amorphous InGaZnO4 (cooled at 270 K/ps), O atom (neighbours Ga at 1.95 Å (which has 4 O), Ga at 1.99 Å (5 O), Zn at 2.01 Å (4 O), In at 2.23 Å (5 O)), defect-free, quenched sample 4, 1 eV broadening, energy scale calibrated to ZnO's measured peak; r2SCAN with a full core hole (remark: such values missed their lab check; a learned potential made the glass); E_onset (O K-edge, σ = 0.25 Mb) 532.32 eV; O K-edge XAS intensity-weighted average energy (IWAE, 528–548 eV) 538.82 eV; O K-edge XAS peak position (1st of 3 peaks) 533.9 eV; energy position of oxygen K-edge XANES peak 2 of 3 539.8 eV; energy of the 3rd of 3 peaks in the O K-edge XAS spectrum 545.6 eV
In-Ga-Zn oxide (amorphous, 1:2:1 metal atomic ratio), O atom (neighbours Ga at 1.86 Å (which has 4 O), In at 2.13 Å (5 O), In at 2.23 Å (5 O), In at 2.31 Å (6 O); 2.62 Å from the defect) at an O vacancy (charge +2; the missing O was bonded to 1 In and 2 Ga; nearest metals Ga at 2.0 Å, In at 2.4 Å, Ga at 2.6 Å, Zn at 2.6 Å and In at 3.2 Å), 1 eV broadening, energy scale calibrated to ZnO's measured peak; LAK with a full core hole on r2SCAN geometries (remark: such values missed their lab check; a learned potential made the glass; includes a lasting rearrangement of the glass); E_onset (O K-edge, σ = 0.25 Mb) 531.72 eV; O K-edge XAS intensity-weighted average energy (IWAE, 528–548 eV) 538.96 eV; O K-edge XAS peak position (1st of 2 peaks) 532.9 eV; energy position of oxygen K-edge XANES peak 2 of 2 540.7 eV
amorphous In-Ga-Zn oxide (In:Ga:Zn = 4:1:1), hydroxyl's O at interstitial H (charge +1); r2SCAN with a full core hole (remark: such values missed their lab check; a learned potential made the glass; some sites aren't minima in HSE06; some sites include a lasting rearrangement of the glass); O K-edge onset for O bonded to 3 In (σ = 0.25 Mb, 1 eV broadening, calibrated to expt. ZnO peak, avg. of 5 sites) 533.30 eV; E_centroid (O K-edge XAS, 528–548 eV, 1 eV broadening, calibrated to expt. ZnO peak, avg. of 16 sites) 539.36 eV; normalized first moment of the O K-edge XAS over 528–548 eV (1 eV broadening, energy axis aligned to the experimental ZnO peak, lowest of 16 sites) 538.94 eV; center of gravity of the O K-edge absorption spectrum between 528 and 548 eV (broadened by 1 eV, calibrated against the measured peak of ZnO, highest of 16 sites) 539.90 eV; 1σ(E_centroid) for O K-edge XAS over 16 sites 0.26 eV; O K-edge XAS centroid (528–548 eV, 1 eV broadening, calibrated to the measured ZnO peak, averaged over the 3 O sites bonded to 2 In) 539.27 eV
amorphous In-Ga-Zn oxide (In:Ga:Zn = 2:1:2), O atom (neighbours Ga at 1.90 Å (which has 4 O), Zn at 1.99 Å (4 O), In at 2.23 Å (6 O), In at 2.27 Å (5 O)), defect-free, quenched sample 4, rearranged to a lower form, 1 eV broadening, energy scale calibrated to ZnO's measured peak; r2SCAN with a full core hole (remark: such values missed their lab check; a learned potential made the glass); E_onset (O K-edge, σ = 0.25 Mb) 532.31 eV; O K-edge XAS intensity-weighted average energy (IWAE, 528–548 eV) 538.34 eV; O K-edge XAS peak position (1st of 2 peaks) 534.7 eV; energy position of oxygen K-edge XANES peak 2 of 2 537.8 eV